At the HSE06 level, Ti on Mo's site beside an adatom of H in free-standing monolayer 2H-MoS2 (remark: the same atoms are lower as another defect; not checked against measurements) shows a formation energy when neutral (from hcp Ti, H2 gas and bcc Mo) of 0.02 eV.

According to HSE06, free-standing 2H-WS$_{2}$ monolayer with Pb at the W site (remark: the same atoms are lower as another defect; not checked against measurements) has a neutral-state formation energy (reference phases: FCC Pb, BCC W) of 7.41 eV.

At the rev-vdW-DF2 level, a single Cl atom adsorbed on a suspended h-BN monolayer (remark: not checked against measurements) shows an E^f[D^0] with Cl$_{2}$(g) as the reservoir of 0.68 eV.

At the rev-vdW-DF2 level, Si_Sn in free-standing monolayer 1T-SnSe$_{2}$ (remark: a lower bound, as the guest's own compounds aren't counted; not checked against measurements) shows a ΔE$_{f}$, neutral charge state, Sn-rich, Si supplied by diamond-cubic Si of 0.32 eV and a ΔE$_{f}$, neutral charge state, Se-rich, Si supplied by diamond-cubic Si of -0.49 eV.